Computed values

According to r2SCAN+rVV10 and r2SCAN, GeTe2 [I-42d, #122] has a maximum thickness-shear electromechanical coupling coefficient k² of 0.4 %, a highest transverse thin-film piezoelectric coefficient e_31,f of 0.15 C/m² and a highest figure of merit for piezoelectric energy harvesting of 0.2 GPa.

According to r2SCAN meta-GGA, VO2F [Cc, #9] has a maximum thickness-shear electromechanical coupling coefficient k² of 41.4 %, a highest transverse thin-film piezoelectric coefficient e_31,f of 2.36 C/m² and a highest figure of merit for piezoelectric energy harvesting of 22.7 GPa.